DFT results

Q: What does ωB97X-D3(BJ) give for SnCl2 + AlH3 → SnHCl + AlH2Cl (gas-phase ligand exchange)?
A: The Sn-H bond length in the first product (bond formed by the reaction) is 1.77 Å, the Mayer bond order of the new Sn-H bond in the first product is 0.96, the net atomic charge of Sn in the first product by Hirshfeld partitioning is 0.39 e, the newly formed Al–Cl bond distance in product 2 is 2.10 Å, the Mayer's bond order for the new aluminum-chlorine bond in the second-listed product is 1.18 and the Hirshfeld atomic charge of Al in the second reaction product is 0.52 e.

Task: estimate the r2SCAN on HSE06 geometries result for the v_Si–F_i center in diamond cubic Si (Fd-3m) (charge -1, spin 1, about C3v symmetry, nucleus: F with 1 Si at 1.63 Å, part of the defect, 2.82 Å from the atom with the most spin).
Answer: ∫(ρ↑ − ρ↓) dV over the atom's Voronoi cell 0.063 electrons

Q: What does RPBE on r2SCAN geometries give for Sn_N in TiAlN2 (I41/amd) (ordered alloy) (remark: not checked against measurements)?
A: The heat of solution of tin (references: bulk Sn, N2) is 12.27 eV.

Q: What does PBE0-D3(BJ)/SMD//B3LYP-D4 with no outer waters give for the aqueous conversion of [Co(C2H4O7P2)(H2O)3]⁻ (octahedral, quintet, ligand bound by 1 alcohol O and 2 phosphoryl O, protonated at phosphoryl O) to [Co(C2H4O7P2)(H2O)4]⁻ (octahedral, singlet, ligand bound by 1 alcohol O and 1 phosphoryl O, protonated at phosphoryl O) (balanced by liquid water; ligand, in any protonation state: 1-hydroxyethane-1,1-diphosphonate) (remark: not checked against measurements; a ligand is largely a radical, so the oxidation state is only formal)?
A: The standard Gibbs energy change at 25 °C is 57.3 kJ/mol.

Task: estimate the r2SCAN+rVV10 result for a Hf atom (in C6H18HfN3; bonded to 3 N, and to Si of the surface) of the adsorbed product of the step Si-H* + Hf(NMe2)4 → Si-Hf(NMe2)3* + HNMe2 on (2×1)-reconstructed Si0.5Ge0.5(100) with each dimer atom capped by a single H (θ = 0.82 nm⁻²) (remark: one random arrangement of the alloy; the product may have lower forms).
Answer: shortest Hf–N bond length 2.00 Å, length of the longest hafnium–nitrogen bond 2.01 Å, d(Hf–Si_surf) 2.76 Å and height h above the top non-H atom of the adsorbate-free slab 2.9 Å

Q: What does r2SCAN+rVV10 give for the reaction MeSH → SMe* + H* (by S-H scission; MeSH = methanethiol) on clean Ru(0001) (1.01 nm² surface unit cell) (remark: this method missed its lab check on barriers)?
A: The energy barrier with respect to the adsorbed state is 0.17 eV and the ETS relative to the separated reactants is -1.63 eV.

Q: What does r2SCAN+rVV10 give for HfCl4 adsorbed on a full inhibitor layer of 2,2,6,6-tetramethyl-3,5-heptanedione (enol) (bound by Hthd + NH2* → C11H19O2* + NH3; 1.7 per nm²) on amorphous Si3N4 surface with 4.3 NH2 nm⁻² and 4.3 NH nm⁻² (1.16 nm² surface unit cell) (remark: one patch of a glass that a learned potential made; the slab has a lower form)?
A: The closest approach of the molecule's Hf to any inhibitor H atom is 3.31 Å, the z-position of the precursor Hf relative to the top heavy atom of the undisturbed layer is 1.8 Å and the net Bader charge of the adsorbed molecule is 0.00 e.

Q: What does DFT-HSE06 give for an O vacancy with 2 La in place of Hf and Zr beside it near the interface of orthorhombic Hf0.5Zr0.5O2(100) on amorphous SiO2 (within orthorhombic-phase Hf0.5Zr0.5O2 at a distance of 0.3 Å from interface 1) (remark: one site in one model; this method missed its lab check)?
A: The ε(0/-2) − E_VBM (orthorhombic Hf0.5Zr0.5O2) is 4.84 eV.

Task: estimate the r2SCAN on HSE06 geometries result for C on O's site next to Ga on Si's site in α-quartz SiO2 (P3221) (charge -1, spin 1, about C1 symmetry, nucleus: O with 2 Si at 1.60 to 1.63 Å, 2.79 Å from the atom with the most spin) (remark: in a test radical the isotropic part was over 25% off the all-electron value).
Answer: isotropic ¹⁷O hyperfine constant A_iso -7.38 MHz and axial component of the ¹⁷O hyperfine tensor, (A∥ − A_iso)/2 -2.05 MHz

Q: What does DD-PBE0 on r2SCAN geometries give for an extra Al atom in amorphous SiOCN with 11% H (charge +1, mean over cells) (remark: not checked against measurements; the glass is a bond-switching model)?
A: The Em (10 Å, from lowest-energy site) is 3.27 eV.

Task: estimate the DFT-HSE06 result for substitutional F at the O site in a-InGaZnO with In:Ga:Zn = 4:2:3 (on the site of a host O formerly bound to In (2.09 Å), In (2.19 Å), In (2.24 Å) and In (2.28 Å)) (remark: a learned potential made the glass; not checked against measurements; one site in one model).
Answer: ΔE_rxn of O vacancy filling (½F2 reference, charge +2 → +1, EF = EC, negative when favored) -4.13 eV

Q: What does r2SCAN-D4//ωB97X-D3(BJ) give for ion-pair production in the gas phase (e + SnH3(NCO) → SnH2(NCO)⁺ + H⁻ + e) (remark: not checked against measurements)?
A: The thermodynamic energy threshold E_thr at 0 K is 10.20 eV.

Q: What does PBEsol ΔSCF on r2SCAN+rVV10 geometries give for an O atom (bonded to Mo) of intact adsorbed MoO2Cl2 on hydroxylated wurtzite ZnO(0001) with a bridging OH density of 5.6 × 10¹⁴ cm⁻² (θ = 0.92 nm⁻²) (remark: its lab check passed, but had no case like this; the slab has an unscreened polarization field; partly dissociated, with a bond stretched by over 18%; the slab's own field lowers the top's lines by roughly 0.2 eV against the substrate's; a bond of the surface opens; less sure, as electrons probably drifted into a level that the hole pulls down)?
A: The O 1s binding energy (referenced to the vacuum level of the adsorbate-free surface, calibrated to one measured line) is 534.31 eV and the O 1s BE shift from the substrate signal is 0.78 eV.

Task: estimate the r2SCAN + Boltzmann transport with a constant mean free path result for RhTe2 (Pa-3) (r2SCAN-relaxed structure) (remark: not checked against measurements).
Answer: orbital magnetoresistance with the field perpendicular to the current (three-axis average, field × mean free path = 100 T nm) 1.5 %, orbital magnetoresistance with the field perpendicular to the current (three-axis average, field × mean free path = 1000 T nm) 40 %, longitudinal orbital MR (three-axis average, field × mean free path = 100 T nm) 0.91 % and longitudinal orbital MR (three-axis average, field × mean free path = 1000 T nm) 25 %

Task: estimate the RPBE result for V_Pd-V_Al divacancy in Pd2Al3 (P-3m1) (remark: not checked against measurements).
Answer: association energy (isolated defects minus complex) for Al vacancy and Pd vacancy 0.16 eV

Q: What does r2SCAN-D4//ωB97X-D3(BJ) give for gaseous MoCl2(CO)3 (name: tricarbonyldichloromolybdenum) (remark: not checked against measurements; a ground state's spin is unsure)?
A: The IP_vert is 8.75 eV, the adiabatic ionization energy is 8.45 eV, the vertical electron affinity is 2.43 eV and the adiabatic EA is 3.33 eV.